First-principles data

Ba2 Ca1 O8 V2 in R3̄m by r2SCAN → net magnetization 0.00 μB per atom
Cu1 Fe2 Ni5 in Pmmm by PBE → net magnetization 1.12 μB per atom